Computed values

DFT (r2SCAN) gives Ni impurity in dimolybdenum carbide (space group Pbcn) (rich limits set by the pure elements or spontaneous vacancies, ignoring other compounds) (remark: this method missed its lab check; this route is in doubt) an activation energy for Mo-vacancy-mediated diffusion at equilibrium under Mo-rich conditions, referenced to the most stable site of 4.92 eV and an activation energy for Mo-vacancy-mediated diffusion at equilibrium under C-rich conditions, referenced to the most stable site of 4.67 eV.

DFT (r2SCAN) gives Ru impurity in dimolybdenum nitride (space group I41/amd) (rich limits set by the pure elements or spontaneous vacancies, ignoring other compounds) (remark: this method missed its lab check; the host's order may not be its lowest; the perfect host can distort, which makes this less sure; may not be converged with the cell's size; this route is in doubt) an activation energy for Mo-vacancy-mediated diffusion at equilibrium under Mo-rich conditions, referenced to the most stable site of 2.37 eV and an activation energy for Mo-vacancy-mediated diffusion at equilibrium under N-rich conditions, referenced to the most stable site of 2.35 eV.